Simulation summary

DFT (r2SCAN) predicts that rhombohedral KSrI3 (R3c, rhombohedral) has an elastic shear modulus of 5 GPa and an E-modulus of 13 GPa. DFT (r2SCAN) gives orthorhombic Mg4Sc2Zr3N9 (Immm, orthorhombic) an elastic shear modulus of 134 GPa and an E-modulus of 328 GPa. r2SCAN+U gives monoclinic Na2AgCu3O6 (C2/m, monoclinic) an elastic shear modulus of 36 GPa and an E-modulus of 96 GPa. DFT (r2SCAN) predicts that rhombohedral Y3IrO6 (R-3, rhombohedral) has an elastic shear modulus of 37 GPa and an E-modulus of 99 GPa. r2SCAN+rVV10 predicts that LaInTe (P4/nmm) has an elastic shear modulus of 23 GPa and an E-modulus of 61 GPa. r2SCAN+rVV10 predicts that tetragonal CdGa2SnP4 (I-4, tetragonal) has an elastic shear modulus of 43 GPa and an E-modulus of 108 GPa. r2SCAN+rVV10 gives orthorhombic Hg2CdSe2S (Cmc2_1, orthorhombic) an elastic shear modulus of 13 GPa and an E-modulus of 37 GPa. DFT (r2SCAN) gives tetragonal TaBO4 (I4_1/a, tetragonal) an elastic shear modulus of 159 GPa and an E-modulus of 410 GPa.